InAlPAs (space group No. 156) (under biaxial strain of -2.4% in the (0001) plane, other dimensions fixed) was studied in DFT-r2SCAN, where its calculated minimum direct energy gap equals 1.216 eV.

Within r2SCAN+rVV10, AgIn (space group No. 123) (initial structure: P4/mmm) (remark: doubtful: it includes the strain energy of another functional's geometry) is found to have a ΔEf of 0.01 eV/atom.

Within DFT-PBEsol, AuCuNiSn (space group No. 31) is found to have a calculated electronic band gap of 0.00 eV.

Hg2Ga2Se3Te (space group P3m1) (on the lattice of In2Ga2Se3Te) was studied in PBE+D3(BJ), where its average nearest-neighbor distance equals 2.640 Å and its mean Hg-site bond distance (CN = 4) equals 2.825 Å.

Within DFT-PBEsol, tetragonal PbVO₃ is found to have an electronic DOS in a window of about ±0.2 eV centered on the Fermi energy of 0.406 states/eV per atom, a spin polarisation in the vicinity of the Fermi level of 99.96 % and a maximum atom-resolved spin moment of 0.961 μB.

Ag₂InAlO₄ (space group No. 1) was studied in DFT (LDA), where its calculated electronic band gap equals 0.93 eV.

Within DFT (LDA), SnPbS4 (space group I-4) is found to have a ΔEf of -0.19 eV/atom.

zinc telluride (ZnTe) was studied in DFT-PBE, where its crystal density equals 5.460 g/cm3, its average nearest-neighbor distance equals 2.671 Å, its a-axis length equals 6.169 Å and its mean Te-site bond distance (CN = 4) equals 2.671 Å. In experiments on it, the density is 5.68 g/cm³ (sphalerite) and a = 6.1 Å (300 K).